First-principles data

amorphous gallium zinc oxide with an atomic Ga:Zn ratio of 5:1, O atom (neighbours Ga at 1.94 Å (which has 3 O), Zn at 2.01 Å (4 O), Ga at 2.03 Å (4 O), Ga at 2.05 Å (5 O); 2.3 Å from the defect) at an O vacancy (charge 0; the missing O was bonded to 3 Ga; nearest metals Ga at 1.5 Å, Ga at 1.6 Å, Ga at 2.1 Å, Ga at 3.6 Å and Ga at 3.7 Å)
functional: LAK with a full core hole on r2SCAN geometries
remark: such values missed their lab check; a learned potential made the glass
shift of the onset of the O K-edge absorption (relative to the same atom without the defect): -0.53 eV
shift of the centroid of the O K-edge absorption (relative to the same atom without the defect): -0.23 eV

bare (0001) face of beta-Si3N4, C atom (in C8H12Pt; bonded to H and 2 C, and to N of the surface) of reacted Pt(MeCp)Me3 (split into C9H15Pt (on N and Si) and H (on N)), coverage = 0.67/nm2
functional: HSE06 ΔSCF on r2SCAN+rVV10 geometries
remark: its lab check passed, but had no case like this; the surface is metastable, as it has a lower form; other products may be lower
core-level C 1s binding energy (from the vacuum level of the adsorbate-free surface, calibrated to one measured line): 291.65 eV

pristine α-Al2O3(0001), ordered monolayer of the carboxylic acid C8H8O2 (R-COOH → RCOO* + H*, R = benzyl, H* on a surface anion)
functional: optB88-vdW on rev-vdW-DF2 geometries
remark: this kind of calculation missed its lab check; at one density or more, includes a rearrangement of the surface
packing density with the lowest energy per molecule (out of 2.56, 3.41 and 5.11): 2.56 molecules/nm²

amorphous 5:1:6 indium-gallium-zinc oxide, O atom (neighbours Zn at 1.90 Å (which has 3 O), Zn at 1.95 Å (4 O), Zn at 1.98 Å (4 O), Zn at 2.09 Å (4 O); 2.61 Å from the defect) at an O vacancy (charge +2; the missing O was bonded to 2 In and 2 Zn; nearest metals Zn at 2.1 Å, In at 2.2 Å, In at 2.6 Å, Zn at 2.8 Å and Zn at 3.1 Å), smeared by 1 eV, energy axis anchored to the peak position measured for ZnO
functional: r2SCAN with half a core hole
remark: not checked against measurements; a learned potential made the glass
peak cross-section of the O K-edge absorption (1st of 2 peaks): 1.15 Mb
peak cross-section of the O K-edge absorption (2nd of 2 peaks): 1.00 Mb

α-cristobalite SiO2(101) with 4.9 single silanols per nm², band of the C-C stretch of CH bonded to two C and Hf (the lower in wavenumber of 2 such; 2 modes per cell) at the reacting site after the step O-Hf(C5H5)2Cl* + H2O → O-Hf(C5H5)2(OH)* + HCl (earlier: HfCp2Cl2 binds at O-H and loses Cl as HCl), 1.6 nm² cell
functional: r2SCAN+rVV10
remark: not checked against measurements; the product may have lower forms
infrared intensity (per cell, field normal to the surface): 4.1 km/mol

cleavage of the Mo–O bond by HCl in water for the MoO2(OH)-OMoO2OH cluster model of MoO3, extra explicit H2O: 3, etchant: 1 mol/L, preassociated, pathway: metal binds incoming ligand first
functional: r2SCAN-D4/SMD//B3LYP-D4
remark: this method missed its lab check; the change with temperature is unreliable; the metal has fewer neighbors than in many solids, so may react far more easily than its film; the metal may hold too few waters; ωB97M-V's barriers on metals are below measured ones; forms with a further bridge, which can be much lower, were left out
log10 of the Eyring rate per bond in s⁻¹ (80 °C, 1 mol/L of preassociated etchant): 7.7

single Nb adatom at an A step (with a square microfacet) of Ag(111)
functional: r2SCAN+rVV10
remark: this method missed its lab check on barriers; the adatom is metastable, as it's lower once it enters or rearranges the surface
hopping barrier on the upper terrace: 0.021 eV
hopping barrier along the step's foot: 0.329 eV
barrier for descending the step by a hop, from its upper edge: 0.664 eV
Ehrlich-Schwoebel barrier by a hop (descent saddle less terrace saddle): 0.683 eV
barrier for descending the step by exchange, from its upper edge: 0.112 eV
Ehrlich-Schwoebel barrier by exchange (descent saddle less terrace saddle): 0.131 eV

gas-phase dissociative electron attachment e⁻ + RhCp(N2) → Rh(N2)⁻ + Cp
functional: CCSD(T)//ωB97X-D3(BJ)
remark: not checked against measurements; some of this molecule's thresholds have a large triples correction; a ground state's spin is unsure
thermochemical threshold energy at 0 K: 2.21 eV